Simulation summary

crystal  system  method  remark  O 1s core-level shift relative to the perfect crystal [eV]
ZnO (zinc oxide)  zinc-nitrogen pair (Zn_i–N_O), charge +1, atom: O with 5 Zn at 2.01 to 2.32 Å, 2.3 Å from the defect  PBEsol ΔSCF on r2SCAN geometries  such values missed their lab check  0.53